{"compound": "Bi3Al2Te3Br9", "space_group": "#8", "system": "orbitals: Al Bi Br Te", "method": "r²SCAN+D4", "Bi p-orbital character of the CBM in the freestanding monolayer [%]": 68, "proportion of bromine s states at the bottom of the conduction band of a free-standing single layer [%]": 3, "Br p-orbital character of the CBM in the freestanding monolayer [%]": 6, "proportion of tellurium s states at the bottom of the conduction band of a free-standing single layer [%]": 9, "Te p-orbital character of the CBM in the freestanding monolayer [%]": 9}